The etch step *MoI2 + *I → MoI3(g) (the Mo is an adatom, and takes I from the terrace) on Mo(110) with 3.6 I per nm² on its terrace (1.12 nm² cell) was studied in r2SCAN+rVV10, where its Mo-I separation at the saddle point (bond formed in the reaction) equals 3.15 Å, its Mo–I separation at the saddle point (shortest of 3 bonds broken in the reaction) equals 2.85 Å, its length of the longest of 3 scissile Mo-I bonds in the transition-state geometry equals 3.07 Å and its lower bound on the imaginary frequency of the first-order saddle point equals 12 cm-1.